Simulation summary

1. nitrided SiO2 on the polar faces of 4H-SiC, O vacancy (charge +2; 2.3 Å into the amorphous SiO2 from the interface at the C face (000-1) of 4H-SiC; nearest its centre are Si at 2.0 Å, O at 2.0 Å and O at 2.3 Å) in a stack: PBEsol on HSE06 geometries (remark: atoms' shifts narrowly missed their lab check; one small model of the interface) defect-induced initial-state ΔE$_B$(C 1s) for one atom at a distance of 3.1 Å from the defect center 1.10 eV, defect-induced initial-state ΔE$_B$(Si 2p) for one atom at a distance of 3.2 Å from the defect center 1.20 eV, defect-induced initial-state ΔE$_B$(O 1s) for one atom at a distance of 3.2 Å from the defect center 1.33 eV, defect-induced initial-state ΔE$_B$(Si 2p) for one atom at a distance of 3.3 Å from the defect center 0.96 eV, defect-induced initial-state ΔE$_B$(O 1s) for one atom at a distance of 3.3 Å from the defect center 0.91 eV, defect-induced initial-state ΔE$_B$(O 1s) for one atom at a distance of 3.4 Å from the defect center 0.66 eV